Formula  Case  Functional  Remark  ¹¹⁵In nuclear quadrupole coupling constant (C_Q) [MHz]
amorphous phase of InGaZnO4 (270 K/ps quench)  In atom (bonded to 6 O; 2.74 Å from the defect) at interstitial H (charge -1; as a hydroxyl; nearest metals Zn at 2.3 Å, In at 2.5 Å, In at 2.6 Å, In at 2.7 Å and In at 2.9 Å)  HSE06 on r²SCAN geometries  such values missed their lab check, which had only other elements; a learned potential made the glass; metals trap two of the electrons, and in HSE06 such forms are almost never as stable as charge +1  -307
a-In2O3  In atom (bonded to 5 O at 2.03 to 2.29 Å), defect-free, melt-quenched sample 2  LAK on r²SCAN geometries  such values missed their lab check, which had only other elements; a learned potential made the glass  265